Computed values

Calculations on tetragonal Cs4Pb5 [I4, #79] with HSE06 yield a computed electronic band gap of 1.07 eV.
Calculations on monoclinic Mn3Hf2N4 [Cm, #8] with r²SCAN yield a net magnetization of 0.00 μB per atom.
With r²SCAN, we obtain for rhombohedral ordered MgTe0.5Se0.5 [R-3m, #166] a volume of 23.4 A^3/atom.
With r²SCAN, we obtain for rhombohedral Mn3Co3Zn [R-3, #148] an E_form of -0.11 eV atom⁻¹.
Calculations on tetragonal Ni2Be12C3 [I4/mmm, #139] (spin-paired calculation) with r²SCAN yield a volume of 7.5 A^3/atom.
With PBEsol with the coupling to phonons, we obtain for Ir2Pt7B [P-6m2] a Sommerfeld coefficient of 52.90 mJ/(mol K²).
Calculations on LuAgF4 [P-6] with r²SCAN yield an E_form of -3.31 eV atom⁻¹.
Calculations on CuMn6AsTe5 [Amm2] with r²SCAN yield a maximal altermagnetic spin-splitting energy of 0.84 eV, an avg. altermagnetic splitting ΔE_avg of 0.193 eV and an energy of the lowest non-altermagnetic order relative to the lowest altermagnetic order of 22.1 meV per magnetic atom.